First-principles data

Y$_2$ScIr$_4$Ga$_3$ [P$\bar{4}$m2, tetragonal], 193Ir Mössbauer spectrum
functional: DFT-r2SCAN
mean IS (vs. metallic Ir): 0.74 mm/s

Hf4NbIr3 [I4/mmm], 193Ir Mössbauer spectrum
functional: DFT-r2SCAN
mean IS (vs. metallic Ir): 1.27 mm/s

Nb$_2$CrIr$_9$ [P4/mmm, tetragonal], 193Ir Mössbauer spectrum
functional: DFT-r2SCAN
mean IS (vs. metallic Ir): 0.59 mm/s

La3Ir5Al6 [Pmmn], 193Ir Mössbauer spectrum
functional: DFT-r2SCAN
mean IS (vs. metallic Ir): 1.14 mm/s

MnIr$_5$ [Amm2, orthorhombic], 193Ir Mössbauer spectrum
functional: DFT-r2SCAN
mean IS (vs. metallic Ir): 0.17 mm/s

Sc2Ir5AlSi2 [P4/mbm], 193Ir Mössbauer spectrum
functional: DFT-r2SCAN
mean IS (vs. metallic Ir): 0.04 mm/s

NiIr$_5$Ga$_6$ [P2/m, monoclinic], 193Ir Mössbauer spectrum
functional: DFT-r2SCAN
mean IS (vs. metallic Ir): -0.95 mm/s

Fe$_3$Ir$_8$ [C2/m, monoclinic], 193Ir Mössbauer spectrum
functional: DFT-r2SCAN
mean IS (vs. metallic Ir): 0.37 mm/s

Sr$_2$Ir$_4$Sn$_3$Sb [P$\bar{4}$m2, tetragonal], 193Ir Mössbauer spectrum
functional: DFT-r2SCAN
mean IS (vs. metallic Ir): -0.26 mm/s

MnIr$_3$Zn$_2$ [Cmmm, orthorhombic], 193Ir Mössbauer spectrum
functional: DFT-r2SCAN
mean IS (vs. metallic Ir): -0.59 mm/s

Ba$_4$Ir$_3$Ag [Pm, monoclinic], 193Ir Mössbauer spectrum
functional: DFT-r2SCAN
mean IS (vs. metallic Ir): 2.26 mm/s

Fe$_2$Ru$_2$Ir$_5$ [C2/m, monoclinic], 193Ir Mössbauer spectrum
functional: DFT-r2SCAN
mean IS (vs. metallic Ir): 0.50 mm/s